{"compound": "Ba6STeSe4", "space_group": "C2/m", "method": "DFT (PBEsol)", "calculated minimum direct energy gap [eV]": 1.920}